Computed values

Calculations on the (110) facet of BaMg3 (space group Fm-3m) (22.0 Å slab) with LDA yield a work function φ of 2.8 eV. With PBEsol, we obtain for the (101) facet of K2SCl4Br2 (space group I4/m) (5.7 Å slab) a surface energy of 0.1 J/m^2. With r2SCAN, we obtain for a neutral Al vacancy (site 1 of 2) in Sc2Al3N5 (space group Imm2) (50-atom cell, from the pure elements) an energy of formation of 9.1 eV. With r2SCAN, we obtain for the (100) facet of WRhPtNi (space group I-4m2) (7.6 Å slab) a work function φ of 5.1 eV. With TM, we obtain for Sc2IrBiO8 (space group Cmmm) (remark: not the ground state) a maximum local spin moment of 1.107 μ_B. Calculations on a neutral Ge-on-Ag antisite in CaAg2GeF8 (space group Cmmm) (24-atom cell) with DD-RSH-CAM yield a calculated E_LUMO − E_HOMO of 4.265 eV, a total spin moment ms of the cell of 1 μ_B and a maximum local spin moment of 0.263 μ_B. Calculations on Ga4NAs2Sb (space group I-4) with HSE06 yield a calculated widest band gap in the vicinity of the Fermi level of 0.407 eV and a calculated E_LUMO − E_HOMO of 0.407 eV. With PBEsol, we obtain for Ga5N3As2 (space group C2) (remark: doubtful) a directional harmonic mean hole mass ⟨1/mh*⟩⁻¹ of 0.149 m₀.